Q: What does TASK give for cubic NbInF₃ (space group No. 221) (remark: doubtful: a missing or small moment may come from starting with too little spin, or none)?
A: The density of states within about 0.4 eV of the Fermi energy is 1.118 states/eV per atom.